{"formula": "AgAl", "sg": "R-3m", "case": "keeping the AlCu lattice", "xc": "GGA-PBEsol", "mean distance to the nearest neighbour [Å]": 2.579, "mean distance from the Ag site to its 12 nearest neighbours [Å]": 2.663}
{"formula": "sodium yttrium sulfide (NaYS2)", "sg": "R-3m", "case": "keeping the NaInS2 lattice", "xc": "GGA-PBEsol", "mean distance to the nearest neighbour [Å]": 2.717, "mean distance from the Y site to its 6 nearest neighbours [Å]": 2.683}
{"formula": "ScSe", "sg": "Fm-3m", "case": "on the lattice of ScS", "xc": "GGA-PBEsol", "mean distance to the nearest neighbour [Å]": 2.573, "mean distance from the Se site to its 6 nearest neighbours [Å]": 2.573}
{"formula": "Heusler ScPd2Al", "sg": "Fm-3m", "case": "on the lattice of ScPd2Ga", "xc": "GGA-PBEsol", "mean distance to the nearest neighbour [Å]": 2.726, "mean distance from the Al site to its 8 nearest neighbours [Å]": 2.726}
{"formula": "Sr2N", "sg": "R-3m", "case": "on the lattice of Ca2N", "xc": "GGA-PBEsol", "mean distance to the nearest neighbour [Å]": 2.478, "mean distance from the Sr site to its 3 nearest neighbours [Å]": 2.478}
{"formula": "zinc-blende InP", "sg": "F-43m", "case": "+2.4% uniaxial strain along [110], other dimensions held", "xc": "GGA-PBEsol", "mean distance to the nearest neighbour [Å]": 2.556, "shortest distance from P to its first shell of neighbours [Å]": 2.556, "longest distance from P to its first shell of neighbours [Å]": 2.571}
{"formula": "B2 CoGa", "sg": "Pm-3m", "case": "on the lattice of CoAl", "xc": "GGA-PBEsol", "mean distance to the nearest neighbour [Å]": 2.444, "mean distance from the Ga site to its 8 nearest neighbours [Å]": 2.444}
{"formula": "NiTiGe", "sg": "F-43m", "case": "keeping the TiNiSb lattice", "xc": "GGA-PBEsol", "mean distance to the nearest neighbour [Å]": 2.543, "mean distance from the Ge site to its 4 nearest neighbours [Å]": 2.543}
{"formula": "alpha-ThSi2-type LaSi2", "sg": "I41/amd", "case": "on the lattice of SrSi2", "xc": "GGA-PBEsol", "mean distance to the nearest neighbour [Å]": 2.617, "mean distance from the La site to its 12 nearest neighbours [Å]": 3.261}
{"formula": "fluorite-type cobalt disilicide", "sg": "Fm-3m", "case": "ε = +1.5% along [001], all other strain components zero", "xc": "GGA-PBEsol", "mean distance to the nearest neighbour [Å]": 2.312, "shortest distance from Si to its first shell of neighbours [Å]": 2.312, "longest distance from Si to its first shell of neighbours [Å]": 2.312}
{"formula": "fluorite cadmium(II) fluoride", "case": "ε = -3% along [001], all other strain components zero", "xc": "GGA-PBEsol", "mean distance to the nearest neighbour [Å]": 2.305, "shortest distance from F to its first shell of neighbours [Å]": 2.305, "longest distance from F to its first shell of neighbours [Å]": 2.305}
{"formula": "Cu", "sg": "Fm-3m", "case": "-2.25% biaxial strain in the (001) plane, other dimensions held", "xc": "GGA-PBEsol", "mean distance to the nearest neighbour [Å]": 2.462, "shortest distance from Cu to its first shell of neighbours [Å]": 2.462, "longest distance from Cu to its first shell of neighbours [Å]": 2.491}